Simulation summary

Cl1 Cs1 F6 in #148, +1.6% (0001) biaxial strain, out-of-plane dimension fixed by PBEsol -> softest optical mode frequency at q = 0 (negative if unstable) 31.27 cm⁻¹, average high-frequency dielectric constant 2.369, mean long-wavelength refractive index 1.539, double refraction (ne − no) 0.027
ordered InP0.4As0.6 in #5 by r²SCAN -> softest optical mode frequency at q = 0 (negative if unstable) 65.32 cm⁻¹
Sb1 V1 Zr1 in #139 by PBEsol -> softest optical mode frequency at q = 0 (negative if unstable) 94.09 cm⁻¹
Cl6 Cs1 In1 Na2 in #146 by PET-OMat-S (machine-learned potential) -> softest optical mode frequency at q = 0 (negative if unstable) 30.91 cm⁻¹
Cu2 Ga2 Zr1 in #139 by HSE06 -> softest optical mode frequency at q = 0 (negative if unstable) 90.56 cm⁻¹
In1 Lu1 N2 in #141 by PBEsol -> softest optical mode frequency at q = 0 (negative if unstable) 117.6 cm⁻¹
SrCd2Br5Cl in Cm by PBEsol -> softest optical mode frequency at q = 0 (negative if unstable) 25.78 cm⁻¹, average high-frequency dielectric constant 3.500, mean long-wavelength refractive index 1.871
LaZrCo2Ge2 in P-3m1 by PBEsol -> softest optical mode frequency at q = 0 (negative if unstable) 100.5 cm⁻¹